First-principles data

dimerized (100) surface of Si0.5Ge0.5 with (2×1) periodicity and one chlorine atom adsorbed on each dimer atom, C atom (in C2H6Ga; bonded to 3 H and Ga; one of 2 alike) of reacted GaMe3 (split into C2H6ClGa (with Cl from the slab, on Cl) and CH3 (on Ge)), θ = 0.82 nm⁻² | PBEsol ΔSCF on r2SCAN+rVV10 geometries (remark: not checked against measurements; one random arrangement of the alloy; other products may be lower) | C 1s binding energy shift with respect to C bound to 3 H and one Ga in gaseous trimethylgallium -0.55 eV
tetragonal O2Si (P41212), α-cristobalite, uniaxial tension along [110], other stresses relaxed | r2SCAN (remark: past the first instability in r2SCAN) | length of the most stretched Si–O bond at 7.5% tensile strain 1.613 Å | length of the most stretched Si–O bond at 10% tensile strain 1.613 Å | length of the most stretched Si–O bond at 12.5% tensile strain 1.614 Å | length of the most stretched Si–O bond at 13.1% tensile strain 1.614 Å | length of the most stretched Si–O bond at 13.8% tensile strain 1.614 Å | length of the most stretched Si–O bond at 14.4% tensile strain 1.615 Å
H-saturated diamond(111) with a single H bonded to each surface C atom, ordered monolayer of the alkene C8H8 (C-H* + R-CH=CH2 → C-CH2CH2R*, R = phenyl), molecular coverage 3.65 nm⁻², 1 per periodic cell | rev-vdW-DF2 (remark: not checked against measurements) | energy change per molecule on reaction of the gas with the uncoated surface (negative if energy is released) -0.52 eV | SAM formation energy per area vs the unfunctionalized surface and gas-phase precursor (favorable when negative) -1.9 eV/nm²
h-BN (P63/mmc), substitutional Be on the B site adjacent to a N vacancy, q = -1, S = 1/2, near-C_2v symmetry, at the experimental lattice constants | PBEsol on HSE06 geometries | total spin-up minus spin-down population of the B atoms 0.78 electrons | total spin-up minus spin-down population of the Be atoms 0.09 electrons | total spin-up minus spin-down population of the N atoms 0.14 electrons
COOH adsorbed on Ir(111) precovered with 2.5 Me-amd per nm², 1.61 nm² cell, Me-amd: N,N'-dimethylacetamidinate | rev-vdW-DF2 | Bader charge on the adsorbate (net) -0.37 e | adsorption-induced work function shift Δφ 0.35 eV | wavenumber of the stiffest harmonic adsorbate mode 3254 cm-1
ferroelectric orthorhombic HfO2, substitutional La on the Hf site adjacent to substitutional Ta on the Hf site, charge -1, spin 1/2, about C1 symmetry, nucleus: La with 8 O at 2.21 to 2.89 Å, part of the defect, 3.57 Å from the atom with the most spin | r2SCAN on HSE06 geometries (remark: hardly checked against measurements for such a metal; the electron may be partly the host's own; the isotropic part lacks core polarization) | ¹³⁹La isotropic hyperfine coupling constant -9.10 MHz | anisotropic ¹³⁹La hyperfine coupling constant b (A∥ = a + 2b) 1.14 MHz
Al_In point defect close to the interface of amorphous Al2O3 on amorphous In3GaZn2O8, z = 2.3 Å into a-In3GaZn2O8 (z = 0 at interface 1), bonding neighbors: 5 O | HISS (remark: one site in one model; shallow levels aren't counted) | equilibrium trap charge state with EF at Ev of a-In3GaZn2O8 2 e | charge state of lowest formation energy at the conduction band minimum of amorphous In3GaZn2O8 0.00 e
gaseous Sb(tBu)Cl2, name: (tert-butyl)dichloroantimony | binary-encounter-Bethe (BEB) theory on Hartree-Fock orbitals with an ωB97M-V threshold (remark: not checked against measurements) | total electron-impact ionization cross section Q_ion(70 eV) 20.5 Å² | total electron-impact ionization cross section Q_ion(100 eV) 19.7 Å² | total electron-impact ionization cross section Q_ion(200 eV) 15.3 Å² | total electron-impact ionization cross section Q_ion(500 eV) 8.77 Å² | total electron-impact ionization cross section Q_ion(1000 eV) 5.27 Å²